Computed values

the reaction Ir(acac)2* → Ir(acac)* + acac* on Ir(211), acac: acetylacetonate
functional: harmonic transition-state theory on rev-vdW-DF2
remark: this method missed its lab check on barriers; the saddle is mainly another motion than the bond's breaking
log₁₀ of the forward rate constant kf (s⁻¹) at 200 °C: 7.2
log₁₀ of the forward rate constant kf (s⁻¹) at 300 °C: 8.3
log₁₀ of the forward rate constant kf (s⁻¹) at 400 °C: 9.0
log10 kb (s⁻¹ per site, unit coverages) at 300 °C: 4.1

the reaction Mo(CH3C(O)CHC(CH2)O)(acac)* → Mo(acac)* + CH3C(O)CHC(CH2)O* on Mo(321), acac: acetylacetonate
functional: harmonic transition-state theory on RPBE//rev-vdW-DF2
remark: the barrier may be too low, as DFT didn't follow the whole path
log₁₀ of the forward rate constant kf (s⁻¹) at 200 °C: -1.2
log₁₀ of the forward rate constant kf (s⁻¹) at 300 °C: 1.4
log₁₀ of the forward rate constant kf (s⁻¹) at 400 °C: 3.3
log10 kb (s⁻¹ per site, unit coverages) at 300 °C: -6.2

reaction SiN(C(CH3)(NCH3))(CH3)* → Me-amd* + Si* on Ni/Si-terminated NiSi(111), Me-amd: N,N'-dimethylacetamidinate
functional: harmonic transition-state theory on optB88-vdW//rev-vdW-DF2
remark: the same calculation in rev-vdW-DF2 missed its lab check on barriers; the surface itself rearranges
log₁₀ of the forward rate constant kf (s⁻¹) at 200 °C: 5.1
log₁₀ of the forward rate constant kf (s⁻¹) at 300 °C: 6.4
log₁₀ of the forward rate constant kf (s⁻¹) at 400 °C: 7.3
log10 kb (s⁻¹ per site, unit coverages) at 300 °C: 3.8

surface reaction NH3(ads) + O(ads) → NH2(ads) + OH(ads) on Ni(111)
functional: harmonic transition-state theory on rev-vdW-DF2
remark: this method missed its lab check on barriers; a lower minimum lies just before the saddle
common logarithm of the rate constant of the forward reaction in s⁻¹ per site, at 200 °C and unit coverages: 2.9
common logarithm of the rate constant of the forward reaction in s⁻¹ per site, at 300 °C and unit coverages: 4.7
common logarithm of the rate constant of the forward reaction in s⁻¹ per site, at 400 °C and unit coverages: 5.9

the reaction cyclo[C(CH)CHCHCHCH]* + O* → cyclo[C(C)CHCHCHCH]* + OH* on Rh(111)
functional: harmonic transition-state theory on RPBE//rev-vdW-DF2
common logarithm of the rate constant of the forward reaction in s⁻¹ per site, at 200 °C and unit coverages: -0.6
common logarithm of the rate constant of the forward reaction in s⁻¹ per site, at 300 °C and unit coverages: 1.8
common logarithm of the rate constant of the forward reaction in s⁻¹ per site, at 400 °C and unit coverages: 3.5
log10 kb (s⁻¹ per site, unit coverages) at 300 °C: 4.5

loss of one Cl atom from adsorbed SiCl2 to the Ru(0001) surface, leaving SiCl* and Cl*, at a silicon precoverage of 15.7 atoms per nm², slab area 1.02 × 10⁻¹⁴ cm² per cell
functional: harmonic transition-state theory on optB88-vdW//rev-vdW-DF2
remark: the same calculation in rev-vdW-DF2 missed its lab check on clean surfaces' barriers; the layer is metastable
log₁₀ of the forward rate constant kf (s⁻¹) at 200 °C: 9.0
log₁₀ of the forward rate constant kf (s⁻¹) at 300 °C: 9.6
log₁₀ of the forward rate constant kf (s⁻¹) at 400 °C: 10.0
log10 kb (s⁻¹ per site, unit coverages) at 300 °C: 8.8
log₁₀ of the surface reaction probability per collision from the gas phase at 300 °C: 0.0

elementary step Mo(CO)2* + * → Mo(CO)* + CO* on Si-terminated Mo3Si(110)
functional: harmonic transition-state theory on rev-vdW-DF2
remark: this method missed its lab check on barriers; no saddle, as the path falls straight to the products
log₁₀ of the forward rate constant kf (s⁻¹) at 200 °C: 8.0
log₁₀ of the forward rate constant kf (s⁻¹) at 300 °C: 8.8
log₁₀ of the forward rate constant kf (s⁻¹) at 400 °C: 9.3
log10 kb (s⁻¹ per site, unit coverages) at 300 °C: 9.6

the reaction CH3C(CH)N* → CH2C(CH)N* + H* on Si-terminated CoSi2(111)
functional: harmonic transition-state theory on RPBE//rev-vdW-DF2
log₁₀ of the forward rate constant kf (s⁻¹) at 200 °C: 0.1
log₁₀ of the forward rate constant kf (s⁻¹) at 300 °C: 2.2
log₁₀ of the forward rate constant kf (s⁻¹) at 400 °C: 3.7
log10 kb (s⁻¹ per site, unit coverages) at 300 °C: 7.0